With r2SCAN meta-GGA, we obtain for interstitial Br (Br_i) diffusion in Ta2N (#162) (highest TS for 2D diffusion in the (001) plane, Br coordination: 6 Ta + 4 N) a nearest Br–Ta separation of 2.39 Å, a nearest Br–N separation of 2.67 Å, a distance from Br to the nearest ideal Ta lattice site of 1.85 Å and a bromine hopping distance of 1.25 Å.